Calculated properties

According to DFT-PBEsol, LiThNSe in R-3m, No. 166 (strained +2.25% in shear between [11-20] and [1-100]) has an energy relative to the unstrained cell of 1.267 meV/atom and a shear stress of 0.971 GPa. According to Stillinger-Weber (force field), CdZn3Se4 in P-4m2 (-0.75% biaxial strain in the (110) plane) has an energy relative to the unstrained cell of 0.761 meV/atom and a mean in-plane stress, positive in tension of -0.680 GPa. According to MACE-MPA-0+D3(BJ) (machine-learned potential), Ga2TeS in P63mc (+2.4% biaxial strain in the (0001) plane, other dimensions held) has an energy relative to the unstrained cell of 7.757 meV/atom and a mean in-plane stress, positive in tension of 1.932 GPa. At the GFN1-xTB (tight binding) level, Al2PAs in P3m1, No. 156 (biaxial ε_∥ = -1.2%, (0001) plane) shows an energy relative to the unstrained cell of 2.991 meV/atom and a mean in-plane stress, positive in tension of -1.907 GPa. According to MACE-MPA-0 (machine-learned potential), half-Heusler NbRuSb in F-43m (-3.6% biaxial strain in the (001) plane) has an energy relative to the unstrained cell of 61.88 meV/atom and a mean in-plane stress, positive in tension of -14.11 GPa. At the r2SCAN+rVV10 level, PoCl in C2/m, No. 12 (biaxially strained by +2.25% in the (001) plane, cell otherwise fixed) shows an energy relative to the unstrained cell of 6.190 meV/atom and a mean in-plane stress, positive in tension of 1.310 GPa. At the DFT-PBEsol level, rutile GeO2 in P42/mnm (+1.5% shear strain between [001] and [100]) shows an energy relative to the unstrained cell of 0.934 meV/atom and a shear stress of 2.112 GPa. At the DFT-r2SCAN level, In5GaAs3PSb2 in P1 (-2.4% biaxial strain in the (010) plane) shows an energy relative to the unstrained cell of 8.784 meV/atom and a mean in-plane stress, positive in tension of -2.075 GPa. According to DFT-r2SCAN, Ba2ScO3F in P4/nmm, No. 129 ([001] axis strained uniaxially by -1.6%) has an energy relative to the unstrained cell of 1.454 meV/atom and a uniaxial stress, positive in tension of -1.776 GPa. According to CHGNet 0.3.0 (machine-learned potential), PtS in P42/mmc (-1% uniaxial strain along [100]) has an energy relative to the unstrained cell of 0.136 meV/atom and a uniaxial stress, positive in tension of -0.176 GPa. At the rev-vdW-DF2 level, Cs3Au3P2 in R-3m (+2.25% uniaxial strain along [11-20]) shows an energy relative to the unstrained cell of 0.841 meV/atom and a uniaxial stress, positive in tension of 0.366 GPa. According to DFT-r2SCAN, Sb3Se2 in R-3m, No. 166 (biaxial ε_∥ = -2.4%, (0001) plane) (remark: doubtful) has an energy relative to the unstrained cell of 7.417 meV/atom. At the AM05 level, Rh4Sn3Pb5 in P-43m, No. 215 (uniaxially strained by +2.4% along [110], zero transverse strain) shows an energy relative to the unstrained cell of 4.554 meV/atom and a uniaxial stress, positive in tension of 2.728 GPa. According to PET-OMat-S (machine-learned potential), hcp Co in P63/mmc, No. 194 ([1-100] axis strained uniaxially by -2%) has an energy relative to the unstrained cell of 3.407 meV/atom and a uniaxial stress, positive in tension of -5.052 GPa. At the DFT-PBEsol level, wurtzite ZnO in P63mc, No. 186 (biaxial ε_∥ = -0.8%, (10-10) plane) shows an energy relative to the unstrained cell of 1.163 meV/atom and a mean in-plane stress, positive in tension of -1.444 GPa. At the DFT-PBEsol level, NbN in I41md (+1.2% biaxial strain in the (001) plane) shows an energy relative to the unstrained cell of 7.410 meV/atom and a mean in-plane stress, positive in tension of 9.327 GPa. At the DFT-r2SCAN level, TlCoCl3 in P63/mmc, No. 194 (biaxial ε_∥ = -0.8%, (10-10) plane) (remark: doubtful: the cells may be in different spin or electronic states, so their differences needn't come from the stated change) shows an energy relative to the unstrained cell of -0.284 meV/atom and a mean in-plane stress, positive in tension of -0.231 GPa. According to DFT-r2SCAN, 4H-Ag in P63/mmc (+2% biaxial strain in the (0001) plane) (remark: doubtful) has an energy relative to the unstrained cell of 7.034 meV/atom. According to DFT-PBEsol, chalcopyrite MgSiAs2 (biaxially strained by +1.6% in the (100) plane, cell otherwise fixed) has an energy relative to the unstrained cell of 4.835 meV/atom and a mean in-plane stress, positive in tension of 2.050 GPa. At the DFT-r2SCAN level, Zn6S2TeSe3 in P1, No. 1 ([001] axis strained uniaxially by -1.5%) shows an energy relative to the unstrained cell of 1.335 meV/atom and a uniaxial stress, positive in tension of -1.255 GPa. According to CHGNet 0.3.0 (machine-learned potential), GaIn3As4 in P-3m1, No. 164 (strained +1.5% in shear between [1-100] and [0001]) has an energy relative to the unstrained cell of 0.085 meV/atom and a shear stress of 0.110 GPa. According to CHGNet 0.3.0 (machine-learned potential), FeSi-type RuSi ([001] axis strained uniaxially by -3%) has an energy relative to the unstrained cell of -7.777 meV/atom and a uniaxial stress, positive in tension of -0.700 GPa. At the rigid-ion Morse (force field) level, Li2O in Pnma (+1.6% uniaxial strain along [100], other dimensions held) shows an energy relative to the unstrained cell of 1.111 meV/atom and a uniaxial stress, positive in tension of 2.791 GPa. At the DFT-PBEsol level, powellite (CaMoO4) ([110] axis strained uniaxially by -1.5%) shows an energy relative to the unstrained cell of 0.919 meV/atom and a uniaxial stress, positive in tension of -1.538 GPa.